Computed values

## a-InZnO (In:Zn = 1:3), O atom (bonded to 4 Zn; 3.95 Å from the defect) at interstitial H (charge +1; as a hydroxyl; nearest metals Zn at 2.4 Å, Zn at 2.5 Å, Zn at 2.6 Å, In at 2.7 Å and Zn at 2.8 Å)
LAK on r²SCAN geometries results
remark: such values missed their lab check; a learned potential made the glass; includes a lasting rearrangement of the glass
nuclear quadrupole coupling constant C_Q of ¹⁷O: -2.77 MHz

## a free-standing (101) film of 8 cation layers cut from polar orthorhombic (Pca21) HfO2, polar axis c, in-plane lattice relaxed, with areas as cut, bare, faces named by its polarization as cut
r²SCAN+rVV10 results
remark: not checked against measurements; the film left that phase as it relaxed, and what it became depends on the search
average bond length in cation layer 1 from the positive polar surface: 2.064 Å
average bond length in cation layer 2 from the positive polar surface: 2.121 Å
average bond length in cation layer 3 from the positive polar surface: 2.128 Å
average bond length in cation layer 4 from the positive polar surface: 2.124 Å
average bond length in cation layer 5 from the positive polar surface: 2.124 Å
average bond length in cation layer 6 from the positive polar surface: 2.128 Å